Relaxed structures from a DFT study of the gas-phase silylation RhCl(PF3)2 + SiH2Cl2 → Rh(SiHCl2)(PF3)2 + HCl

They can include metastable forms and fragments. Learned potentials proposed many of the starting structures.

A free molecule (2 Cl, 6 F, 1 H, 2 P, 1 Rh and 1 Si atoms, singlet), relaxed in ωB97X-D3(BJ):
13
pbc="F F F"
Rh -0.439 -0.155 -0.225
Cl -2.8 -0.884 -0.345
Si -1.964 -0.012 1.436
H -2.853 1.106 1.809
Cl -2.057 -1.352 2.969
F 2.531 0.908 0.232
P 1.115 0.712 0.874
F 1.583 0.03 2.199
F 0.942 2.165 1.428
F 1.329 0.68 -2.85
P 0.682 -0.539 -2.122
F 1.941 -1.458 -2.048
F -0.009 -1.202 -3.358
